Calculated properties

1. baddeleyite-type hafnium oxide, substitutional titanium on the hafnium site complexed with substitutional strontium on the hafnium site (Ti(Hf)–Sr(Hf)), charge -2, atom: Ti with 6 O at 1.77 to 2.19 Å, part of the defect: r²SCAN ground-state Bader charge of Ti 2.30 e